1. Mg4 O7 Zn3 (No. 139): r2SCAN meta-GGA hole mass in the heaviest direction 10.06 mₑ, holes' distance to the next band at their edge 0.03 eV, holes' least distance to the next band, among the states near their edge 0.02 eV, distance from the holes' edge to the other spin's 0.00 eV
2. Au22 Be15 Ir10 (No. 139): r2SCAN meta-GGA formation energy -0.33 eV/atom
3. Al1 Mn1 Ti1 (No. 74): r2SCAN meta-GGA volume 15.4 Å³/atom
4. DyRuBeB (P212121): r2SCAN meta-GGA shear modulus 94 GPa, Young's modulus 235 GPa
5. Pt11Ge6 (Amm2): r2SCAN meta-GGA formation energy -0.38 eV/atom
6. LiReO4 (I41cd): r2SCAN meta-GGA mean surface energy of the equilibrium shape 0.25 J/m², share of the equilibrium shape on its main form of face 50 %, flatness of the equilibrium shape 1, formation energy of a 5 nm particle -1.967 eV per atom
7. Mn1 Os2 Ti1 (No. 225): r2SCAN meta-GGA bulk modulus 251 GPa
8. Ge2 Sr3 (No. 127), (110)-oriented surface: r2SCAN meta-GGA (remark: on (110), C next to Sr, H to Ge and Sr) barrier to splitting gaseous CH4 in r2SCAN 0.90 eV, barrier to splitting adsorbed CH4 in r2SCAN 1.04 eV, transition-state energy for splitting CH4 in r2SCAN 0.90 eV, energy of CH4's fragments side by side in r2SCAN 0.19 eV
9. Na1 Pd3 Si2 (No. 44): r2SCAN meta-GGA volume 16.3 Å³/atom
10. As4 K5 (No. 4): r²SCAN+rVV10 mean surface energy of the equilibrium shape 0.24 J/m², share of the equilibrium shape on its main form of face 45 %, flatness of the equilibrium shape 1.69, elongation of the equilibrium shape 1.47, sphericity of the equilibrium shape 0.82, formation energy of a 5 nm particle -0.434 eV per atom
11. RbFe6Co14Ga10 (P-4m2): r2SCAN meta-GGA volume 13.6 Å³/atom
12. CoRuAlSi (Pmma): r2SCAN meta-GGA largest atomic moment 0.71 μB, magnetisation 0.00 T, size of the spin polarisation at Fermi level 0.00 %, lead of parallel spins over the best other order -12 meV per magnetic atom